Crystal & Space group & Functional & Cell volume per atom [Å³/atom] \\
\hline
SrAlGeH & P3m1, no. 156 & SevenNet-0 (machine-learned potential) & 19.9 \\
Sr2ZnPBi & Cmc21 & DFT-r2SCAN & 29.2 \\